Simulation summary

AlF3 (Pm-3m) was studied in hybrid DFT (HSE06), where its calculated minimum direct energy gap equals 10.95 eV. In experiments on AlF3 (R-3c), the band gap is 11.0 eV (approximate value). Within hybrid DFT (HSE06), Ba(BF4)F (Pmn21) is found to have a calculated minimum direct energy gap of 10.05 eV and a calculated band gap with SOC of 9.99 eV. Within hybrid DFT (HSE06), Ca3(BO3)As (P63/mmc, hexagonal) is found to have a calculated minimum direct energy gap of 3.05 eV. Within r2SCAN+U, jacobsite (manganese ferrite) is found to have a calculated minimum direct energy gap of 1.03 eV.